Computed values

Crystal, Symmetry, System, observed, Functional, Result
RhInO3 perovskite, -, -, -, r²SCAN+rVV10, calculated density 8.07 g cm⁻³; energy relative to the most stable decomposition products 40 meV atom⁻¹; E_coh 4.79 eV atom⁻¹
TlHgSi7As, "P3m1, #156", -, -, r²SCAN+rVV10, calculated density 4.90 g cm⁻³; energy relative to the most stable decomposition products 85 meV atom⁻¹; E_coh 3.93 eV atom⁻¹; density of states at the Fermi level 0.07 per eV per atom
CdCeF6, "P21/m, #11", -, -, DFT (r2SCAN), calculated density 5.97 g cm⁻³; energy relative to the most stable decomposition products -6 meV atom⁻¹; E_coh 4.72 eV atom⁻¹
Ga2LaGe2, "R-3m, #166", spin polarization neglected, -, DFT (r2SCAN), calculated density 6.07 g cm⁻³; E_coh 3.97 eV atom⁻¹; density of states at the Fermi level 0.219 per eV per atom
Tl3NaF6, "Fm-3m, #225", -, -, DFT (r2SCAN), calculated density 7.38 g cm⁻³; energy relative to the most stable decomposition products -14 meV atom⁻¹; E_coh 3.47 eV atom⁻¹
Li2EuSn, Fm-3m, -, -, DFT (r2SCAN), calculated density 5.43 g cm⁻³; energy relative to the most stable decomposition products -45 meV atom⁻¹; E_coh 2.71 eV atom⁻¹; density of states at the Fermi level 0.18 per eV per atom
CoO2H, P212121, -, CoO2H (R-3m): density = 4.72 g/cm³, r²SCAN+rVV10, calculated density 5.67 g cm⁻³; energy relative to the most stable decomposition products -21 meV atom⁻¹; E_coh 4.54 eV atom⁻¹
Ag2KAsO4, "I-42m, #121", -, -, DFT (PBE), calculated density 5.06 g cm⁻³; energy relative to the most stable decomposition products -3 meV atom⁻¹; E_coh 3.67 eV atom⁻¹
LaMgCuAg, F-43m, -, -, DFT (r2SCAN), calculated density 6.29 g cm⁻³; energy relative to the most stable decomposition products 71 meV atom⁻¹; E_coh 3.26 eV atom⁻¹; density of states at the Fermi level 1.07 per eV per atom
NbZrB4, "P6/mmm, #191", -, -, DFT (r2SCAN), calculated density 6.47 g cm⁻³; energy relative to the most stable decomposition products -2 meV atom⁻¹; E_coh 7.06 eV atom⁻¹; density of states at the Fermi level 0.23 per eV per atom
Li4Pt3O8, C2/m, -, -, DFT (r2SCAN), calculated density 7.98 g cm⁻³; energy relative to the most stable decomposition products 58 meV atom⁻¹; E_coh 4.34 eV atom⁻¹
vanadia, "Pmmn, #59", -, "density = 3.357 g/cm³, cohesive energy = 5.68 eV per atom (atomization enthalpy at 298 K, from measured heats, thermochemical cycle)", DFT (PBE), calculated density 3.00 g cm⁻³; energy relative to the most stable decomposition products 12 meV atom⁻¹; E_coh 6.06 eV atom⁻¹
BaNaP, "P-62m, #189", -, -, DFT (r2SCAN), calculated density 3.72 g cm⁻³; energy relative to the most stable decomposition products -72 meV atom⁻¹; E_coh 3.15 eV atom⁻¹
Fe3WN4, Pmn21, -, -, r²SCAN+rVV10, calculated density 7.38 g cm⁻³; E_coh 5.52 eV atom⁻¹
Sr4Ni2V2O11, R-3m, -, -, DFT (r2SCAN), calculated density 4.97 g cm⁻³; energy relative to the most stable decomposition products 45 meV atom⁻¹; E_coh 5.66 eV atom⁻¹
VZn2O4, "Imma, #74", -, VZn2O4 (Fd-3m): density = 5200 kg/m³, DFT (PBE), calculated density 5.35 g cm⁻³; energy relative to the most stable decomposition products 65 meV atom⁻¹; E_coh 4.63 eV atom⁻¹
GaRhMoNb5, "Pmm2, #25", -, -, DFT (PBE), calculated density 8.98 g cm⁻³; E_coh 6.42 eV atom⁻¹; density of states at the Fermi level 1.32 per eV per atom
potassium hexatitanate, "C2/m, #12", -, -, r²SCAN+rVV10, calculated density 3.35 g cm⁻³
potassium hexabromorhenate(IV), "I4/m, #87", -, "K2ReBr6 (J1_1 type, Fm-3m): density = 4.4 g/cm³ (X-ray density)", r²SCAN+rVV10, calculated density 4.54 g cm⁻³; energy relative to the most stable decomposition products -81 meV atom⁻¹; E_coh 3.26 eV atom⁻¹
Mn4KP3, "P4/mmm, #123", -, -, r²SCAN+rVV10, calculated density 3.77 g cm⁻³; energy relative to the most stable decomposition products 9 meV atom⁻¹; E_coh 3.81 eV atom⁻¹
half-Heusler BiPtLu, -, -, -, r²SCAN+D4, calculated density 13.37 g cm⁻³; energy relative to the most stable decomposition products -173 meV atom⁻¹; density of states at the Fermi level 0.03 per eV per atom
Mn4NaAs3, "P4/mmm, #123", -, -, DFT (r2SCAN), calculated density 4.68 g cm⁻³; E_coh 3.31 eV atom⁻¹
Ba2P7Cl, "P21/m, #11", -, -, r²SCAN+rVV10, calculated density 3.47 g cm⁻³; energy relative to the most stable decomposition products -12 meV atom⁻¹; E_coh 4.06 eV atom⁻¹
ZrPtSe2S2, "P-3m1, #164", -, -, r²SCAN+rVV10, calculated density 6.27 g cm⁻³; energy relative to the most stable decomposition products 3 meV atom⁻¹; E_coh 5.06 eV atom⁻¹